formula & system & theory & remark & core-level C 1s binding-energy shift (relative to C bonded to 3 H and C in gaseous APTES) [eV] \\
\hline
amorphous SiO2 surface at a coverage of 4.1 Si-CH3 groups per nm² & C atom (in a molecule with no bond to the surface; bonded to 3 H and C; 3.5 Å above the adsorbate-free surface's top heavy atom; one of 2 alike) of intact adsorbed (3-aminopropyl)triethoxysilane, coverage 0.69 per nm² & PBEsol ΔSCF on r2SCAN+rVV10 geometries & not checked against measurements; one small patch, and a learned potential made the glass & -0.13 \\